SrCsBr3 (Pnma), +1% biaxial strain in the (001) plane | DFT (PBE) | lattice constant a 8.637 Å | lattice constant b 12.04 Å | lattice constant c 8.224 Å | density 3.576 g/cm³ | mean distance to the nearest neighbour 3.194 Å | shortest distance from Cs to its first shell of neighbours 3.713 Å
Zr4CN3 (Cmmm), -1% uniaxial strain along [001] | DFT (PBE) | lattice constant a 6.567 Å | lattice constant b 9.263 Å | lattice constant c 3.239 Å | density 7.061 g/cm³ | mean distance to the nearest neighbour 2.301 Å | shortest distance from Zr to its first shell of neighbours 2.295 Å
LiZnSb (P4/nmm) | DFT (r2SCAN) | lattice constant a 4.279 Å | lattice constant c 6.827 Å | density 5.157 g/cm³ | mean distance to the nearest neighbour 2.784 Å | shortest distance from Sb to its first shell of neighbours 2.746 Å | longest distance from Sb to its first shell of neighbours 3.070 Å [experimental value: LiZnSb (GaGeLi type, P63mc): density = 5.222 g/cm³]
MgZnO2 (P-3m1) | DFT (r2SCAN) | lattice constant a 2.996 Å | lattice constant c 14.68 Å | density 5.312 g/cm³ | mean distance to the nearest neighbour 2.113 Å